crystal  space group  functional  Eg (HSE06+SOC) [eV]  signed inversion gap at the HSE06 level (positive if normal, negative if inverted) [eV]  HSE06 topologically non-trivial gap [eV]
PoO2  P42/mmc  HSE06 with spin-orbit coupling  0.00  -0.22  0.00